Calculated properties

At the r²SCAN level, hexagonal chromium vanadium tungsten nitride CrV₂WN₄ (P-6m2, No. 187) shows an electronic DOS in a window of about ±0.4 eV centered on the Fermi energy of 0.515 states/eV per atom.